[r²SCAN] SrCa₄Pd (space group #71): average Bader volume per Sr atom = 37.8 Å³, average Bader volume per Ca atom = 33.0 Å³, average Bader volume per Pd atom = 62.9 Å³
[r2SCAN+rVV10] C₁₂H₁₆N₄NiO₄S (space group #15): on-site magnetic moment m_Ni = 1.63 μ_B
[r²SCAN] Rb₂Pu₂O₇ (space group #74): calculated bandgap energy = 0.6 eV
[r²SCAN] Y₃Cu₃Zn₈ (space group #71): unscreened plasma frequency = 3.66 eV, square root of the mean-square Fermi velocity = 3.97 ×10⁵ m/s, ρ_0 × λ = 16.6 ×10⁻¹⁶ Ω m², lowest plasma frequency ω_p = 3.23 eV, ħω_p (max) = 4.17 eV, ρ_0λ along the best axis = 13.7 ×10⁻¹⁶ Ω m²
[r2SCAN+rVV10] La₂BeSb₄ (space group #115): average Bader charge of La = 1.50 e, average Bader charge of Be = 1.31 e, average Bader charge of Sb = -1.08 e
[r²SCAN] SrCa₂LaCo (space group #123): principal EFG component V_zz at the Sr site = 1.13 ×10²¹ V/m², (V_xx − V_yy)/V_zz at the Sr site = 0.00, Sr quadrupolar coupling constant C_Q (absolute value) = 8.33 MHz, highest-frequency Sr NQR line = 1.39 MHz, principal EFG component V_zz at the Ca site = -4.21 ×10²¹ V/m², (V_xx − V_yy)/V_zz at the Ca site = 0.14
[r²SCAN] YMnRu (space group #74): elastic constant C44 = 51.2 GPa, elastic constant C55 = 47.3 GPa, elastic constant C66 = 28.3 GPa
[r²SCAN] Zr₂VAgN (space group #123): average Bader volume per Zr atom = 14.8 Å³, average Bader volume per V atom = 13.7 Å³, average Bader volume per Ag atom = 25.9 Å³, average Bader volume per N atom = 11.7 Å³
[r²SCAN] CaPt2Sn2 (space group P21/m): 3d-projected local density of states at the Fermi level per eV per calcium atom = 0.31, 5d-projected local density of states at the Fermi level per eV per platinum atom = 0.23, 5s-projected local density of states at the Fermi level per eV per tin atom = 0.051, 5p-projected local density of states at the Fermi level per eV per tin atom = 0.42
[r²SCAN] Ba₃Si₂₃ (space group #223) (remark: metallic, and in good metals electrons carry most of the heat): Pugh's ratio B/G = 1.59, v_l = 6.91 km/s, shear-wave speed c_s = 4.04 km/s, mean sound velocity v_m = 4.48 km/s, θ_Debye = 485 K, amorphous limit of the lattice thermal conductivity = 1.1 W/m-K
[HSE06] Ac3Zn2MnO9 (space group P-3m1): calculated bandgap energy = 0.0 eV
[r2SCAN+rVV10] BaZr₄S₈ (space group #166): absorption cross section per unit volume of a small sphere in water from 400 to 700 nm = 8.1 μm²/μm³, absorption cross section per unit volume of a small sphere in water from 700 to 1350 nm = 13 μm²/μm³